[revPBE+D3] ZnMgCd2Cl8, ultrathin sheet: ionization potential = 7.98 eV
[GGA-PBE] roquesite (InCuS2), (110) surface plane, 7.8 Å thin film: ionization potential = 4.93 eV [measured: InCuS2 (I-42d): ionisation energy = 5.05 eV]
[GGA-PBEsol] rutile GeO2, (001) surface plane, 7.3 Å thin film: ionization potential = 6.90 eV
[DFT-LDA] monoclinic HfO2, (001) surface plane, 13.1 Å thin film: ionization potential = 7.41 eV
[HSEsol] AlScN2 in P4/mmm, No. 123, (110) surface plane, 10.7 Å thin film: ionization potential = 4.34 eV
[GGA-PBEsol] MgSn2O5 in Cmcm, (001) surface, 10.2 Å film: ionization potential = 6.62 eV
[HSE06@PBE] BN in P-6m2, sheet, 1 layer: ionization potential = 6.64 eV
[PBE+D3(BJ)] Sn2GeSe6 in C2/m, No. 12, ultrathin sheet, 1-layer-thick film: ionization potential = 5.77 eV
[PBE+D3(BJ)] As2Se3 in C2/m, No. 12, ultrathin sheet, 4L: ionization potential = 5.09 eV
[SCAN] SnSiO4 in Cmmm, No. 65, (010) surface plane, 12.8 Å thin film: ionization potential = 7.57 eV
[PBE0@PBE] baddeleyite-type TaNO, (001) surface plane, 7.7 Å thin film: ionization potential = 7.95 eV
[DFT-LDA] PbSe in Cmcm, No. 63, ultrathin sheet, 1-layer-thick film: ionization potential = 4.77 eV
[HSE06@PBE] GaInSb2, (11-20) slab, thickness t ≈ 9 Å: ionization potential = 5.00 eV
[HSE06@PBE] alpha-cristobalite-like CO2, (100) surface plane, 4.1 Å thin film: ionization potential = 9.47 eV
[GGA-PBE] ZrO2 in P4_2/nmc, No. 137, (100) surface plane, 7.2 Å thin film: ionization potential = 6.02 eV
[PBE+D3(BJ)] Pt2Se3Te in P3m1, No. 156, ultrathin sheet, 1-layer-thick film (remark: doubtful): ionization potential = 4.97 eV